Q: What does DFT (r2SCAN) give for the (101) facet of NbFe₂C₂ (P3̄m1)?
A: The surface energy is 1.92 J/m2.